{"formula": "trigonal Sc2HfN3", "sg": "P-3m1, trigonal", "xc": "r2SCAN meta-GGA", "calculated electronic band gap [eV]": 0.00}
{"formula": "tetragonal YSc2Al9", "sg": "P4/mmm, tetragonal", "xc": "r2SCAN meta-GGA", "formation energy [eV atom⁻¹]": -0.46}
{"formula": "LiTmMgS3", "sg": "Imm2", "case": "temperature: 300, mass of: Li, mass: 23.0", "xc": "Boltzmann equation in r²SCAN+rVV10, with Li's mass set to 23", "average lattice thermal conductivity at 300 K (BTE, r2SCAN) with the atomic mass of one element changed [W/m-K]": 2.99, "largest eigenvalue of κ_lat (r2SCAN, phonon BTE, T = 300 K, one element's mass altered) [W/m-K]": 3.54, "lattice thermal conductivity along the least conductive direction at 300 K (BTE, r2SCAN, one element's atomic mass modified) [W/m-K]": 1.95, "ratio of κph along the most conductive direction to that along the least conductive at 300 K with one element assigned a different mass (Boltzmann transport, r²SCAN meta-GGA)": 1.82, "direction-averaged κL at 300 K without isotope scattering (r2SCAN phonon BTE, modified atomic mass for one element) [W/m-K]": 3.01, "mean phonon Γ/ω at 300 K (r2SCAN BTE, atomic mass of one species altered) [%]": 5.03}
{"formula": "cubic LaAl3Sn2O8", "sg": "Pn-3m, cubic", "case": "(210)-oriented surface", "xc": "r2SCAN meta-GGA", "remark": "perhaps lowered by a distortion", "specific surface energy [J m-2]": 1.17}
{"formula": "orthorhombic Ca2GaAlO5", "sg": "Ima2, orthorhombic", "xc": "r2SCAN meta-GGA", "remark": "without LO-TO splitting", "maximum zone-center phonon frequency (no LO-TO splitting) [cm-1]": 770}
{"formula": "rhombohedral barium titanate", "xc": "G₀W₀@r²SCAN", "G0W0 Fermi surface complexity factor for holes": 3.7, "single-shot GW effective mass of holes in the lightest direction [m_e]": 2.00, "G₀W₀ quasiparticle hole mass in the direction of largest mass [m_e]": 2.07, "assured G₀W₀ valence-band complexity factor": 2.7, "assured G0W0 hole DOS effective mass [m_e]": 3.64}
{"formula": "trigonal MnOs3Al2", "sg": "P-3m1, trigonal", "xc": "r2SCAN meta-GGA", "volume [Å^3/atom]": 13.3}
{"formula": "Zn4SiO6", "sg": "P3", "case": "carriers: electrons", "xc": "PBEsol, with the gap widened to HSE06's", "high-frequency dielectric constant with the band gap corrected to the HSE06 value": 3.1, "static dielectric constant with the band gap corrected to the HSE06 value": 8.5}
{"formula": "cubic La6Ni3Pd3P16S", "sg": "P-43n, cubic", "case": "(110)-oriented surface, non-spin-polarized", "xc": "r2SCAN meta-GGA", "specific surface energy [J m-2]": 1.08}
{"formula": "rhombohedral CdGe7Te8", "sg": "R3m, rhombohedral", "xc": "r²SCAN+rVV10", "modulus of rigidity [GPa]": 22, "Young's modulus (Y) [GPa]": 56}
{"formula": "rhombohedral Al2Ti2GeO9", "sg": "R-3c, rhombohedral", "case": "temperature: 300", "xc": "HSE06 hybrid DFT", "phonon thermal conductivity in the direction of highest conductivity at 300 K from HSE06 Boltzmann transport calculations [W/m-K]": 10.39, "mean lattice contribution to the thermal conductivity at 300 K with all elements monoisotopic (Boltzmann equation, HSE06) [W/m-K]": 10.41, "relative contribution of four-phonon processes to the scattering of heat-carrying modes at 300 K, from the Boltzmann transport equation with HSE06 [%]": 2.6, "cutoff MFP giving half of the total lattice thermal conductivity at 300 K by the BTE with the HSE06 hybrid functional [nm]": 45.7, "300 K lattice thermal conductivity (LTC) along a from the Peierls–Boltzmann equation using HSE06 [W/m-K]": 10.39, "bb component of the lattice thermal conductivity tensor at 300 K (BTE with HSE06 force constants) [W/m-K]": 10.39}
{"formula": "orthorhombic (NO)(BF4) (nitrosonium tetrafluoroborate)", "sg": "Pnma, orthorhombic", "case": "element: N, hole: whole", "xc": "r²SCAN, with a whole hole", "N K-edge E0 (first inflection, FCH) [eV]": 401.6, "energy of the first absorption maximum at the nitrogen K edge in the full-core-hole (FCH) approximation [eV]": 402.0, "absorption cross-section at the first N K-edge peak with a full core hole [Mb]": 17.228, "energy of the strongest N K-edge peak (full core hole) [eV]": 402.0}
{"formula": "InSbSe", "sg": "P3m1", "xc": "HSE06 hybrid DFT", "calculated smallest direct band-gap energy Eg,dir [eV]": 0.36}
{"formula": "hexagonal HfBr2 (hafnium dibromide)", "sg": "P63/mmc, hexagonal", "case": "carriers: holes", "xc": "PBEsol, with HSE06's band energies", "mobility of holes along the most favourable axis, computed using full matrix elements [cm² V⁻¹ s⁻¹]": 1100, "hole mobility μh in the ab plane [cm² V⁻¹ s⁻¹]": 1100, "μp ∥ c (uniaxial crystal) [cm² V⁻¹ s⁻¹]": 350, "hole weighted mobility μw (mobility × DOS mass^(3/2)) [cm² V⁻¹ s⁻¹]": 770, "momentum relaxation time τm for holes [fs]": 260, "abs(S) at nh = 10¹⁸ cm⁻³ (same model) [μV/K]": 440}
{"formula": "defect chalcopyrite HgIn2Te4", "sg": "I-4, tetragonal", "experiment": "band gap = 0.86 eV (defect chalcopyrite (uncertain), 298 K)", "xc": "HSE06 hybrid DFT", "calculated smallest direct band-gap energy Eg,dir [eV]": 1.30}
{"formula": "monoclinic HfTiSnO6", "sg": "P21/c, monoclinic", "xc": "HSE06 hybrid DFT", "calculated electronic band gap [eV]": 4.54}
{"formula": "monoclinic Ca3YbVO5", "sg": "Cm, monoclinic", "xc": "r²SCAN+U", "bulk modulus B0 [GPa]": 129}
{"formula": "rhombohedral SrSn2P2", "sg": "R-3m, rhombohedral", "xc": "r²SCAN+rVV10", "total magnetic moment per atom [Bohr magnetons per atom]": 0.00}
{"formula": "Ag7HgZrTa7O24", "sg": "R3", "xc": "r²SCANh", "volume [Å^3/atom]": 12.2}
{"formula": "orthorhombic RaPrCuS3", "sg": "Cmcm, orthorhombic", "case": "(130)-oriented surface", "xc": "r²SCAN+rVV10", "remark": "4f levels left out", "E_vac − E_VBM [eV]": 3.91}
{"formula": "rhombohedral ScAlF6", "sg": "R-3, rhombohedral", "case": "temperature: 300", "xc": "HSE06 hybrid DFT", "phonon thermal conductivity in the direction of highest conductivity at 300 K from HSE06 Boltzmann transport calculations [W/m-K]": 5.85, "mean lattice contribution to the thermal conductivity at 300 K with all elements monoisotopic (Boltzmann equation, HSE06) [W/m-K]": 5.74, "relative contribution of four-phonon processes to the scattering of heat-carrying modes at 300 K, from the Boltzmann transport equation with HSE06 [%]": 22.2, "cutoff MFP giving half of the total lattice thermal conductivity at 300 K by the BTE with the HSE06 hybrid functional [nm]": 4.4, "300 K lattice thermal conductivity (LTC) along a from the Peierls–Boltzmann equation using HSE06 [W/m-K]": 5.69, "bb component of the lattice thermal conductivity tensor at 300 K (BTE with HSE06 force constants) [W/m-K]": 5.69}
{"formula": "MAX-phase V2GaN", "xc": "r2SCAN meta-GGA", "formation energy [eV atom⁻¹]": -0.76}
{"formula": "trigonal ErSiS", "sg": "P3m1, trigonal", "xc": "r2SCAN meta-GGA", "formation energy [eV atom⁻¹]": -1.45}
{"formula": "rhombohedral ZrTaC2", "sg": "R-3m, rhombohedral", "xc": "G₀W₀@r²SCAN", "excited-electron lifetime at 2 eV from one-shot GW [fs]": 10.5, "hot-electron inelastic mean free path at 2 eV calculated with G0W0 [nm]": 7.9, "hot-electron inelastic mean free path at 5 eV calculated with G0W0 [nm]": 1.3, "G0W0 hole lifetime at 2 eV [fs]": 16.9, "G0W0 hole inelastic mean free path at 2 eV [nm]": 12.6}